DFT results

| Formula | Space group | Functional | Result |
|---|---|---|---|
| La2Fe2Ge2C | C2/m | r2SCAN | per-atom electron population of the occupied La(5d) states 2.1; per-atom electron population of the occupied La(4f) states 0.2; DOS-weighted average of E − EF over occupied La 4f states -1.92 eV; per-atom electron population of the occupied Fe(3d) states 6.7; DOS-weighted average of E − EF over occupied Fe 3d states -2.65 eV; per-atom electron population of the occupied Ge(4s) states 1.4 |
| Ca2Ir4GeP3 | P-4m2 | r2SCAN | per-atom electron population of the occupied P(3p) states 3.7; DOS-weighted average of E − EF over occupied P 3p states -5.39 eV |
| C11H15N3O2 | C2/c | r2SCAN+rVV10 | per-atom electron population of the occupied N(2p) states 3.2; centre of gravity of the occupied N 2p states with respect to the top of the valence band -4.32 eV |
| Ca2La2Pd3 | R-3m | r2SCAN | per-atom electron population of the occupied La(5d) states 2.3; DOS-weighted average of E − EF over occupied La 5d states -2.18 eV; per-atom electron population of the occupied La(4f) states 0.2; DOS-weighted average of E − EF over occupied La 4f states -2.33 eV; per-atom electron population of the occupied Pd(4d) states 9.4; DOS-weighted average of E − EF over occupied Pd 4d states -3.24 eV |
| KPaTe2 | R-3m | r2SCAN+rVV10 | per-atom electron population of the occupied K(3p) states 6.0; DOS-weighted average of E − EF over occupied K 3p states -15.35 eV; per-atom electron population of the occupied Pa(6d) states 2.6; per-atom electron population of the occupied Pa(5f) states 1.9; DOS-weighted average of E − EF over occupied Pa 5f states -0.83 eV; per-atom electron population of the occupied Te(5s) states 1.7 |
| Rb3Ce2USe6 | C2/m | r2SCAN+rVV10 | per-atom electron population of the occupied U(5f) states 3.2; centre of gravity of the occupied U 5f states with respect to the top of the valence band -0.13 eV; per-atom electron population of the occupied Se(4p) states 4.8; centre of gravity of the occupied Se 4p states with respect to the top of the valence band -3.15 eV |
| Mg2WMoN4 | P-6m2 | r2SCAN | per-atom electron population of the occupied W(5d) states 4.0; centre of gravity of the occupied W 5d states with respect to the top of the valence band -4.73 eV; per-atom electron population of the occupied Mo(4d) states 4.3; centre of gravity of the occupied Mo 4d states with respect to the top of the valence band -4.68 eV; per-atom electron population of the occupied N(2p) states 4.4; centre of gravity of the occupied N 2p states with respect to the top of the valence band -5.25 eV |
| La2RhPt6B | R-3m | r2SCAN | per-atom electron population of the occupied La(5d) states 2.0; DOS-weighted average of E − EF over occupied La 5d states -3.05 eV; per-atom electron population of the occupied La(4f) states 0.2; DOS-weighted average of E − EF over occupied La 4f states -2.33 eV; per-atom electron population of the occupied Rh(4d) states 8.3; DOS-weighted average of E − EF over occupied Rh 4d states -2.14 eV |
| Rb2PtI4Br2 | I4/mmm | r2SCAN+rVV10 | per-atom electron population of the occupied Rb(4p) states 6.0; centre of gravity of the occupied Rb 4p states with respect to the top of the valence band -10.22 eV; per-atom electron population of the occupied Pt(5d) states 8.4; centre of gravity of the occupied Pt 5d states with respect to the top of the valence band -3.81 eV; per-atom electron population of the occupied I(5p) states 5.3; centre of gravity of the occupied I 5p states with respect to the top of the valence band -1.79 eV |
| C26H18Cl6N2O2 | P-1 | r2SCAN+rVV10 | per-atom electron population of the occupied C(2p) states 2.7; centre of gravity of the occupied C 2p states with respect to the top of the valence band -5.51 eV; per-atom electron population of the occupied H(1s) states 0.7; centre of gravity of the occupied H 1s states with respect to the top of the valence band -6.57 eV; per-atom electron population of the occupied O(2p) states 4.2; centre of gravity of the occupied O 2p states with respect to the top of the valence band -6.39 eV |
| C34H30N2NiO12 | P-1 | r2SCAN+rVV10 | per-atom electron population of the occupied C(2p) states 2.7; centre of gravity of the occupied C 2p states with respect to the top of the valence band -5.21 eV; per-atom electron population of the occupied O(2p) states 4.8; centre of gravity of the occupied O 2p states with respect to the top of the valence band -4.36 eV |
| C3H3CsN2O3S | P21/c | r2SCAN+rVV10 | per-atom electron population of the occupied N(2p) states 3.4; centre of gravity of the occupied N 2p states with respect to the top of the valence band -4.28 eV; per-atom electron population of the occupied H(1s) states 0.6; centre of gravity of the occupied H 1s states with respect to the top of the valence band -6.74 eV; per-atom electron population of the occupied S(3p) states 1.5; centre of gravity of the occupied S 3p states with respect to the top of the valence band -6.60 eV |
| V7Zn | R-3m | r2SCAN | per-atom electron population of the occupied V(3d) states 4.0; DOS-weighted average of E − EF over occupied V 3d states -1.49 eV; per-atom electron population of the occupied Zn(3d) states 9.9; DOS-weighted average of E − EF over occupied Zn 3d states -7.34 eV |
| Tb3Ni6Al2 | Im-3m | r2SCAN | per-atom electron population of the occupied Tb(5d) states 2.3; DOS-weighted average of E − EF over occupied Tb 5d states -2.48 eV; per-atom electron population of the occupied Ni(3d) states 8.9; DOS-weighted average of E − EF over occupied Ni 3d states -2.07 eV; per-atom electron population of the occupied Al(3p) states 2.4; DOS-weighted average of E − EF over occupied Al 3p states -3.17 eV |
| Sr3Mg2Ga9 | Immm | r2SCAN | per-atom electron population of the occupied Ga(4s) states 1.2; DOS-weighted average of E − EF over occupied Ga 4s states -6.44 eV; per-atom electron population of the occupied Ga(4p) states 2.5; DOS-weighted average of E − EF over occupied Ga 4p states -2.90 eV |
| InZrF5 | P2_1/c | r2SCAN | per-atom electron population of the occupied F(2p) states 5.5; centre of gravity of the occupied F 2p states with respect to the top of the valence band -4.36 eV |
| Cs2BaNpF8 | I-4m2 | r2SCAN+U | per-atom electron population of the occupied Cs(5p) states 5.9; centre of gravity of the occupied Cs 5p states with respect to the top of the valence band -6.00 eV; per-atom electron population of the occupied Ba(5p) states 5.9; centre of gravity of the occupied Ba 5p states with respect to the top of the valence band -10.63 eV; per-atom electron population of the occupied Np(6d) states 1.1; centre of gravity of the occupied Np 6d states with respect to the top of the valence band -3.87 eV |
| Y2MgNi2 | Cmmm | r2SCAN | per-atom electron population of the occupied Y(4d) states 2.3; DOS-weighted average of E − EF over occupied Y 4d states -1.92 eV; per-atom electron population of the occupied Ni(3d) states 8.9; DOS-weighted average of E − EF over occupied Ni 3d states -1.86 eV |
| Zr3GeC | Cmcm | r2SCAN | per-atom electron population of the occupied C(2p) states 3.3; DOS-weighted average of E − EF over occupied C 2p states -3.01 eV |
| Ga4SnO7 | Pmn2_1 | r2SCAN | per-atom electron population of the occupied Sn(5p) states 1.0; centre of gravity of the occupied Sn 5p states with respect to the top of the valence band -2.47 eV; per-atom electron population of the occupied O(2p) states 5.0; centre of gravity of the occupied O 2p states with respect to the top of the valence band -3.01 eV |
| Y12Pd6Bi | Im-3 | r2SCAN | per-atom electron population of the occupied Y(4d) states 2.0; DOS-weighted average of E − EF over occupied Y 4d states -1.64 eV; per-atom electron population of the occupied Pd(4d) states 9.2; DOS-weighted average of E − EF over occupied Pd 4d states -3.66 eV; per-atom electron population of the occupied Bi(6s) states 1.7; DOS-weighted average of E − EF over occupied Bi 6s states -11.43 eV |
| BaGaF5 | C2/c | r2SCAN | per-atom electron population of the occupied F(2p) states 5.7; centre of gravity of the occupied F 2p states with respect to the top of the valence band -1.20 eV |
| Na2Ra2UO2S4 | P-1 | r2SCAN | per-atom electron population of the occupied U(6d) states 2.4; centre of gravity of the occupied U 6d states with respect to the top of the valence band -4.14 eV; per-atom electron population of the occupied U(5f) states 2.7; centre of gravity of the occupied U 5f states with respect to the top of the valence band -1.99 eV; per-atom electron population of the occupied O(2p) states 4.6; centre of gravity of the occupied O 2p states with respect to the top of the valence band -3.69 eV |
| CaCoAs2O7 | P2_1/c | r2SCAN+U | per-atom electron population of the occupied Co(3d) states 7.2; centre of gravity of the occupied Co 3d states with respect to the top of the valence band -2.29 eV; per-atom electron population of the occupied As(4s) states 0.5; centre of gravity of the occupied As 4s states with respect to the top of the valence band -9.34 eV; per-atom electron population of the occupied As(4p) states 1.2; centre of gravity of the occupied As 4p states with respect to the top of the valence band -5.45 eV |